crystal; case; functional; remark; domain-wall binding energy of the defect (positive = bound) [eV]
vacancy of O at the head-to-tail 90° domain wall on (011) in polar orthorhombic (Pca21) HfO2; a twin that exchanges b and c, by the operation (a,c,b), charge +2, defect at (0.25, 0.75, 0.75) of the non-polar parent's cell, 3-fold O site, one defect per 74 Å² of wall; PBEsol on r2SCAN+rVV10 geometries; "not checked against measurements; the periodic cell distorts the wall's potential step; a lower state, in which the wall leaves or distant rows reverse, isn't counted; the wall slides freely from some places; uncorrected for its images' field, which can attract the wall"; 0.801
substitutional La on the Hf site with a paired O vacancy at the 180° domain boundary on the (100) plane in polar Pca2₁ Hf0.5Zr0.5O2; with the tetragonal pattern reversed and the polar layers in register, cations ordered in planes that alternate along c, charge +1, defect at (0, 0, 0) and (0.25, -0.25, 0.25) of the non-polar parent's cell, 3-fold O site, one defect per 51 Å² of wall; PBEsol on r2SCAN+rVV10 geometries; "not checked against measurements; the defect changes its form as the wall passes; a layer can be half reversed, so the wall's places are only nominal; the defect's form is only metastable; the wall slides freely from some places; uncorrected for its images' field, which can attract the wall"; 1.344
interstitial O at the 180° domain wall on (010) in polar orthorhombic (Pca21) Hf0.5Zr0.5O2; with the tetragonal pattern reversed and the polar layers in register, which is locally Pbca, cations ordered in planes that alternate along c, charge -2, defect at (0, 0, 0.5) of the non-polar parent's cell, one defect per 53 Å² of wall; r2SCAN+rVV10; "not checked against measurements; the defect partly reverses its neighbours; the defect changes its form as the wall passes; a layer can be half reversed, so the wall's places are only nominal; the extra O can hold its layer partly reversed; uncorrected for its images' field, which can attract the wall"; 0.022